Calculated properties

Task: estimate the DD-PBE0 on HSE06 geometries result for the nitrogen-sodium pair (N<sub>O</sub>–Na<sub>Zn</sub>) in wurtzite OZn (charge -1, spin 1/2, about C3v symmetry, nucleus: Zn with 1 N at 1.93 Å and 3 O at 1.98 to 2.01 Å, 1.93 Å from the atom with the most spin, mean of 3 alike) (remark: the isotropic part lacks core polarization).
Answer: isotropic part of the zinc-67 hyperfine coupling -27.1 MHz and ⁶⁷Zn dipolar hyperfine coupling T (A∥ = a<sub>iso</sub> + 2T) -2.21 MHz